Computed values

Hf9N10H2 (P-1) by r2SCAN meta-GGA => mass density 12.31 g/cc, E_hull (compound itself excluded from the hull) 125 meV per atom, cohesive energy of the solid 6.85 eV per atom, DOS at the Fermi level 0.19 per eV per atom
W₈CuN₁₂ (P312, trigonal) by r2SCAN meta-GGA (remark: the magnetic order is undecided) => total magnetic moment per atom 0.05 Bohr magnetons per atom
HfGa2 (I41/amd) by r2SCAN meta-GGA => mass density 10.27 g/cc, E_hull (compound itself excluded from the hull) -7 meV per atom, cohesive energy of the solid 4.54 eV per atom, DOS at the Fermi level 0.29 per eV per atom
AlPd₂CsGe (P4/nmm, tetragonal) by r2SCAN+rVV10 => mass density 5.92 g/cc, E_hull (compound itself excluded from the hull) 282 meV per atom, cohesive energy of the solid 3.84 eV per atom, DOS at the Fermi level 0.37 per eV per atom
Sn₄Cu₅Ni₂Sb₄ (P-3m1, trigonal) by r2SCAN meta-GGA => shear elastic modulus 32 GPa, modulus of elasticity in tension 85 GPa
Be₃Ru (P6₃/mmc, hexagonal) by r2SCAN meta-GGA => heat of formation -0.33 eV per atom
ordered Mg₀.₂₅Zn₀.₇₅O (P-43m, cubic), ion: Cu, by: interstitial, directions: 1 by a search for hops corrected in HSE06 (with a learned potential, which alone relaxed some or all structures) => copper interstitial migration energy along the most favorable pathway (HSE06) 1.08 eV
Hg2Nb2O7 (Fd-3m), elements: metals by r2SCAN meta-GGA => formation energy of the most stable exchange antisite pair 2.77 eV
Ti₄Cu₂O₉ (P-1, triclinic), NSP calculation by r2SCAN meta-GGA => heat of formation -2.70 eV per atom
RuPdSbTe₃ (P2₁, monoclinic), slab: large by r2SCAN meta-GGA (remark: −3.41 eV on another face) => ΔE_ad(OH) − ΔE_ad(OOH) from DFT with r²SCAN -3.16 eV
Zr₃CaC₂N₂(01-18) surface (R-3m, rhombohedral) by RPBE => adsorption energy of intact NH₃ (RPBE) -0.43 eV
B₂AsP (Pmc2₁, orthorhombic) by r2SCAN+rVV10 => mass density 4.21 g/cc, E_hull (compound itself excluded from the hull) 26 meV per atom, cohesive energy of the solid 5.09 eV per atom
V₂Ti₄O₁₃ (C2/m, monoclinic) by HSE06 hybrid DFT => calculated E_gap 3.26 eV
dicalcium ferrite (Pbam, orthorhombic) by r2SCAN+U => shear elastic modulus 49 GPa, modulus of elasticity in tension 130 GPa
NbK₂SbO₆ (Fm-3m, cubic) by r2SCAN meta-GGA => mass density 5.13 g/cc, E_hull (compound itself excluded from the hull) 12 meV per atom, cohesive energy of the solid 5.04 eV per atom
Al₄Lu₈C₉ (P2/m, monoclinic) by r2SCAN meta-GGA (remark: the magnetic order is undecided) => highest magnetic moment on any atom 0.03 Bohr magnetons, magnetization 0.03 T, absolute DOS spin polarization at E_F 43 %
Lu15IrO24 (C2) by HSE06 hybrid DFT => calculated direct gap E_g^dir 3.38 eV, calculated fundamental gap including spin–orbit effects 3.15 eV
MgP₂ (Pna2₁, orthorhombic), Na substituting for Mg by r2SCAN, against HSE06's band edges => distance of the deepest charge transition level from the closer band edge 0.33 eV, E_A − E_V of the dopant 0.33 eV
Ba₉Na₁₄K₄O₁₈ (C2/m, monoclinic) by G0W0 from r2SCAN => calculated E_g^G₀W₀ 4.69 eV
Hf2Ta2GaC3 (R-3m) by r2SCAN meta-GGA => total magnetic moment per atom 0.00 Bohr magnetons per atom
Ni4Pt2In2N (P4/mmm) by r2SCAN meta-GGA => mass density 12.27 g/cc, E_hull (compound itself excluded from the hull) 62 meV per atom, cohesive energy of the solid 4.61 eV per atom, DOS at the Fermi level 0.54 per eV per atom
Si₁₆C₁₅N (Pm, monoclinic) by r2SCANh => calculated E_gap 1.16 eV
tetrarooseveltite (bismuth(III) arsenate) by HSE06 hybrid DFT => calculated E_gap 4.38 eV
GePBr (Pnnm, orthorhombic) by HSE06 hybrid DFT => calculated E_gap 2.70 eV